Computed values

The reaction Si-H + H2 → Si-H + H2 of one molecule with one Si-H bond in silicon-rich amorphous SiN:H containing 13 at.% hydrogen (modeled as Si52N56H16) (typical Si–H bond (1.49 Å), Si coordinated by 1 H + 1 N + 2 Si, leaving H bonded to 1 Si) was studied in r²SCAN+rVV10 (remark: not checked against measurements; the glass is a bond-switching model), where its energy of the unreacted molecule adjacent to the bond vs. the isolated molecule and guest-free glass equals 0.42 eV.